DFT results

formula & case & method & remark & quadrupole coupling C_Q of ¹⁷O [MHz] \\
\hline
non-crystalline In–Ga–Zn oxide with [In]:[Ga]:[Zn] = 10:1:1 & O atom (bonded to 3 In and 1 Zn at 2.09 to 2.21 Å), quenched, defect-free, sample ID 1 & LAK on r2SCAN geometries & such values missed their lab check; a learned potential made the glass & 1.97 \\